We ran MACE-MPA-0 (machine-learned potential) on Sn₂Ir₂Cd (space group No. 164) and found that its formation energy is -0.1 eV per atom. When Lu₃C₂ (space group No. 164) is calculated with HSE06, the formation energy is -0.4 eV per atom. We ran LAK on MgPd5Te (space group P4/mmm) and found that its formation energy is -0.4 eV per atom. We ran optB88-vdW on InScSb₂Te₆ (space group No. 160) (remark: doubtful: it includes the strain energy of another functional's geometry) and found that its formation energy is -0.4 eV per atom. When AlScY₂N₄ (space group No. 47) is calculated with PBEsol, the formation energy is -1.5 eV per atom. When Pb₂SnTa₉ (space group No. 12) is calculated with r2SCAN, the formation energy is 0.2 eV per atom. We ran SevenNet-l3i5 (machine-learned potential) on antiperovskite InLa₃O and found that its formation energy is -1.5 eV per atom. When antiperovskite Li₃SeF is calculated with SevenNet-l3i5 (machine-learned potential), the formation energy is -1.9 eV per atom. We ran optB88-vdW on BiRuLaO₆ (space group No. 149) (remark: doubtful: it includes the strain energy of another functional's geometry) and found that its formation energy is -2.0 eV per atom. When LaPt2Al2 (space group I4/mmm) is calculated with MS-PBEl, the formation energy is -1.2 eV per atom. We ran HSE06 on Ta2HfC2Si (space group I4mm) and found that its formation energy is -0.4 eV per atom. When TiGeTe (space group No. 129) is calculated with PBEsol, the formation energy is -0.6 eV per atom. When GaSr₂Ba (space group No. 123) is calculated with BLYP, the formation energy is -0.2 eV per atom. When KLiSeO4 (space group F-43m) is calculated with HSE06, the formation energy is -1.5 eV per atom. When NbZrHf₂N₄ (space group No. 156) is calculated with PBEsol, the formation energy is -1.7 eV per atom. We ran LAK on W₂Ti₂GeSi (space group No. 99) (remark: doubtful: it includes the strain energy of another functional's geometry) and found that its formation energy is -0.3 eV per atom. We ran HSE06+D3(BJ) on Zr2GeAsTe2 (space group P-4m2) and found that its formation energy is -1.1 eV per atom. When LaC₃O₆H₃ (space group No. 160) is calculated with PBEsol, the formation energy is -1.5 eV per atom. When InCo₃Mn₂ (space group No. 65) is calculated with r2SCAN, the formation energy is 0.0 eV per atom. When TiTa₃C₄ (space group No. 47) is calculated with PBEsol, the formation energy is -0.8 eV per atom. We ran PET-OMat-S (machine-learned potential) on HfSc₂N (space group No. 71) and found that its formation energy is -0.9 eV per atom. We ran HSE06 on In2BNAs2 (space group P3m1) and found that its formation energy is 0.1 eV per atom. We ran r2SCAN on Pb₃GeS₄ (space group No. 38) and found that its formation energy is -0.5 eV per atom. When CdRb₂F₂Cl₂ (space group No. 139) is calculated with HSE06, the formation energy is -2.2 eV per atom. When Ca2Ni3As (space group R-3m) is calculated with r2SCAN, the formation energy is -0.4 eV per atom. We ran HSE06 on MgLa (space group No. 74) (remark: doubtful: it includes the strain energy of another functional's geometry) and found that its formation energy is -0.1 eV per atom. In experiments on MgLa (Pm-3m), the formation enthalpy is -24.3 kJ/mol, or -0.126 eV/atom (298 K). When SnMnTl₂S₄ (space group No. 121) is calculated with r2SCAN+rVV10, the formation energy is -0.7 eV per atom. We ran PET-OMat-S+D3(BJ) (machine-learned potential) on Mg₂KCsAs₂ (space group No. 99) and found that its formation energy is -0.7 eV per atom. When Al5SbAs4 (space group Immm) is calculated with HSE06, the formation energy is -0.2 eV per atom. We ran PBEsol on Zn₂MgSrSi₂ (space group No. 164) and found that its formation energy is -0.3 eV per atom. When ZnCa₃O₄ (space group No. 65) is calculated with PBEsol, the formation energy is -2.6 eV per atom. We ran HSE06 on GaCu₄Y (space group No. 65) (remark: doubtful: it includes the strain energy of another functional's geometry) and found that its formation energy is -0.3 eV per atom.